r2SCAN+U predicts that tetragonal V5TiY6O24 in I-4m2 has a density of 4.18 g/cm³ and an energy above competing phases of 52 meV/atom.
r2SCAN predicts that monoclinic Be2Ge2SbAs3 in C2 has a density of 5.01 g/cm³, an energy above competing phases of 24 meV/atom and a cohesive energy of 3.47 eV/atom.
r2SCAN gives trigonal Tc3Cr2V4 in P-3m1 a density of 8.28 g/cm³, a cohesive energy of 5.22 eV/atom and a states at Fermi level of 0.618 per eV per atom.
r2SCAN gives cubic AlGaCo2 in Fm-3m a density of 7.75 g/cm³, an energy above competing phases of 2 meV/atom, a cohesive energy of 4.32 eV/atom and a states at Fermi level of 0.21 per eV per atom.
LDA gives tetragonal Al16HgNi31Hf16 in I-4m2 a density of 10.27 g/cm³, an energy above competing phases of 35 meV/atom and a states at Fermi level of 0.70 per eV per atom.
r2SCAN gives cubic Pt3Tc in Pm-3m a density of 18.49 g/cm³, an energy above competing phases of 134 meV/atom, a cohesive energy of 5.87 eV/atom and a states at Fermi level of 0.87 per eV per atom.
r2SCAN predicts that tetragonal TiHfMg2N4 in I-4m2 has a density of 6.58 g/cm³ and a cohesive energy of 5.79 eV/atom.
r2SCAN gives trigonal hafnium molybdate in P-31c a density of 4.68 g/cm³, an energy above competing phases of -10 meV/atom and a cohesive energy of 6.22 eV/atom.
r2SCAN gives tetragonal Al2PtIr2Ta3Sb in I-4m2 a density of 12.79 g/cm³, an energy above competing phases of 18 meV/atom and a cohesive energy of 6.64 eV/atom.
r2SCAN+rVV10 predicts that rhombohedral Hg24Mg7GdPTe31 in R3m has a density of 6.90 g/cm³, an energy above competing phases of 36 meV/atom and a cohesive energy of 2.18 eV/atom.
PBEsol predicts that Ag in C2/m has a density of 9.75 g/cm³, an energy above competing phases of 70 meV/atom and a states at Fermi level of 0.30 per eV per atom. In experiments on Ag (phase not stated), the density is 10.5 g/cm³ (293 K, cubic).
r2SCAN gives Ba2NdSbO6 in R-3 a density of 6.68 g/cm³ and an energy above competing phases of -89 meV/atom.
r2SCAN gives monoclinic Ge5SeS4 in Cm a density of 3.55 g/cm³ and a cohesive energy of 3.57 eV/atom.
r2SCAN predicts that orthorhombic RbY3C5N10 in Pnna has a density of 2.95 g/cm³, an energy above competing phases of 16 meV/atom and a cohesive energy of 6.11 eV/atom.
r2SCAN+rVV10 predicts that monoclinic Sc21KTe32 in P2/m has a density of 4.98 g/cm³, an energy above competing phases of 49 meV/atom and a cohesive energy of 4.54 eV/atom.
rev-vdW-DF2 gives trigonal BiTe2 in P-3m1 a density of 7.63 g/cm³, an energy above competing phases of 91 meV/atom and a states at Fermi level of 0.72 per eV per atom.
r2SCAN gives Cs3Ti8O16 in C2/m a density of 4.37 g/cm³, an energy above competing phases of 0 meV/atom, a cohesive energy of 6.24 eV/atom and a states at Fermi level of 0.30 per eV per atom.
r2SCAN+rVV10 predicts that monoclinic Nb2TaRbO8 in P2/c has a density of 5.71 g/cm³, an energy above competing phases of 36 meV/atom and a cohesive energy of 6.70 eV/atom.
r2SCANh predicts that tetragonal AuCu16B15S32 in P-4 has a density of 4.33 g/cm³ and an energy above competing phases of 32 meV/atom.
r2SCAN+U predicts that monoclinic Co3NiLi5Si3O12 in Pc has a density of 3.66 g/cm³.
r2SCAN gives monoclinic Mg2P3Br in C2/c a density of 2.69 g/cm³, an energy above competing phases of 76 meV/atom and a cohesive energy of 3.25 eV/atom.
r2SCAN gives orthorhombic InScO3 in Ibca a density of 5.51 g/cm³, an energy above competing phases of 29 meV/atom and a cohesive energy of 5.81 eV/atom.
r2SCAN+U predicts that pseudobrookite ferric titanate has a density of 4.34 g/cm³ and an energy above competing phases of 28 meV/atom. Experiment gives it a density of 4.36 g/cm³ (pseudobrookite, from X-ray cell).
r2SCAN predicts that tetragonal Pb13In2Ca5 in P4/m has a density of 8.88 g/cm³, an energy above competing phases of 11 meV/atom, a cohesive energy of 2.99 eV/atom and a states at Fermi level of 0.41 per eV per atom.